ωB97M-V/SMD//B3LYP-D4 gives the aqueous oxidation of the Si-H bond of Si(SiH3)(CH3)(OH)-H (a cluster model of silicon with carbon) by H2O2 (3 extra explicit H2O, [etchant] = 1 M, multistep oxidation pathway) (remark: this method missed its lab check) a maximum Gibbs energy rise from the reactants or any minimum to a later transition state at 25 °C of 121.1 kJ mol⁻¹, a log10(k_Eyring/s⁻¹) per bond at 25 °C with 1 mol/L etchant of -8.4 and a log_10 of the second-order transition-state theory rate constant per bond in M⁻¹ s⁻¹ (25 °C, dilute limit) of -8.4.

detailed balance with unit sticking on rev-vdW-DF2 gives Cu(iPr-amd) adsorbed on Al-terminated θ-CuAl2(001) (iPr-amd: N,N'-diisopropylacetamidinate) (remark: this method missed its lab check on binding energies) a log10(k_des/s⁻¹) at 200 °C of -25.0, a log10(k_des/s⁻¹) at 300 °C of -17.2 and a log10(k_des/s⁻¹) at 400 °C of -11.7.

harmonic transition-state theory on rev-vdW-DF2 predicts that PF3(a) → PF2(a) + F(a) on NiAl(110)-Al/Ni (remark: this method missed its lab check on barriers) has a log₁₀ of the forward rate constant k_f (s⁻¹) at 200 °C of 6.3, a log₁₀ of the forward rate constant k_f (s⁻¹) at 300 °C of 7.6, a log₁₀ of the forward rate constant k_f (s⁻¹) at 400 °C of 8.4, a log₁₀(k_−1/s⁻¹), reverse step, per site with θ = 1 for each reacting adsorbate, T = 300 °C of 5.6 and a log10 of the reaction probability per gas-surface collision at 300 °C of -0.6.

scalar-relativistic PBE0 predicts that a single gas-phase pair of neutral Ne and Te atoms (vs. E_cm, classical scattering on the repulsive part of V(r), lowest state found) (remark: not checked against measurements) has a momentum-transfer cross section at 100 eV of 3.44 Å², a momentum-transfer cross section at 300 eV of 2.10 Å², a momentum-transfer cross section at 1000 eV of 1.03 Å² and a momentum-transfer cross section at 3000 eV of 0.483 Å².

optB88-vdW//rev-vdW-DF2 gives the decomposition of the PH adsorbate to H and P adatoms on rhodium (111) (remark: the same calculation in rev-vdW-DF2 missed its lab check; the saddle is mainly another motion than the bond's breaking) a transition-state energy relative to the adsorbed reactant of 0.32 eV.

RPBE//r2SCAN+rVV10 gives the reaction CH3* + H* → CH4(g) (recombinative desorption) at the two atoms of the upper terrace's last dimer (Ge-CH3 and Ge-H) on H-covered Si(001)-(2×1) with rebonded SB step edges, apart from the reacting sites (4.73 nm² slab cell) (remark: r2SCAN+rVV10 missed its lab check on barriers) an activation energy barrier (E_a) of 2.18 eV and an energy barrier of the reverse surface reaction, from adsorbed products of 1.56 eV.

B2GP-PLYP-D3(BJ)//ωB97X-D3(BJ) gives the gas-phase electron-impact dissociative ionization e + SF2 → SF⁺ + F + 2e (remark: not checked against measurements) a reaction threshold energy from thermochemistry at 0 K of 13.76 eV.

transition-state theory on optB88-vdW//r2SCAN+rVV10 gives the reaction Hf(NMe2)4 → C8H23HfN4* + H* (by C-H scission; Hf(NMe2)4 = tetrakis(dimethylamido)hafnium) at a full inhibitor layer of benzotriazole (bound by benzotriazole → C6H4N3* + ½ H2; 4.7 per nm²) on bare Cu(111) (1.48 nm² cell, gas at 10 Pa) (remark: not checked against measurements; a surface atom is drawn up, over an unknown barrier; from a constrained structure, not a true saddle; with estimated vibrations) a log10(k/s⁻¹) from the adsorbed state at 250 °C of -24.1.